Computed values

r2SCAN run on titanium disilicide (P6₂22), C40, [-12-1-3](11-21) shear, all other σ_ij = 0 finished: d(Ti–Si) of the most stretched bond at shear strain γ = 0% = 2.697 Å, d(Ti–Si) of the most stretched bond at shear strain γ = 1.4% = 2.708 Å, d(Ti–Si) of the most stretched bond at shear strain γ = 3.5% = 2.727 Å, d(Ti–Si) of the most stretched bond at shear strain γ = 7% = 2.764 Å, d(Ti–Si) of the most stretched bond at shear strain γ = 10.5% = 2.808 Å, d(Ti–Si) of the most stretched bond at shear strain γ = 14% = 2.859 Å
r2SCAN on r2SCAN+rVV10 geometries run on amorphous InGaZnO4 with 6.9 OH per nm², C atom (in C6H16N2Zr; bonded to 3 H and C; one of 2 alike) of the adsorbed product of the step O-H* + O-Zr(NEtMe)3* → (O)2Zr(NEtMe)2* + HNEtMe (earlier: Zr(NEtMe)4 binds at O-H and loses NEtMe as HNEtMe), coverage 0.86 per nm² (remark: one small patch, and a learned potential made the glass; the surface is metastable, as it has a lower form; the product may have lower forms) finished: net Bader charge of the carbon atom in the ground state = 0.01 e, Q_Bader of C (final state, incl. core-hole charge) = -1.08 e, Bader electrons gained by the adsorbate upon core-hole creation (overestimates the charge transfer) = 0.10, spread of the C 1s initial-state shifts across like atoms (highest minus lowest) = 0.25 eV
RPBE//rev-vdW-DF2 run on SiH₂I₂* dissociation to SiH₂I* + I* on the (112) face of Si-terminated tetragonal WSi₂ carrying 9.6 CO per nm², lateral cell area: 1.24 nm² (remark: the layer has a lower arrangement that the search missed; the barrier may be too high, as the path starts above the reactants' lowest state; the surface itself rearranges; counts from the reactant's rearranged layer; the top may be too high, as its layer is in a higher form than the reactant's; the search may have missed a lower arrangement of the layer; may include a further rebuilding of the surface; the layer is metastable; only an estimate, as no saddle converged) finished: transition-state energy relative to the gas-phase reactant = 1.97 eV
r2SCAN run on monoclinic (P21/c) Hf0.5Zr0.5O2 with Zn on 6.25% of the cation sites and W on 6.25% of the cation sites, stress-free, one quasi-random Hf14Zr14Zn2W2O64 cell (remark: not checked against measurements) finished: relative energy (polar Pca2_1 phase = 0) = -49.0 meV per formula unit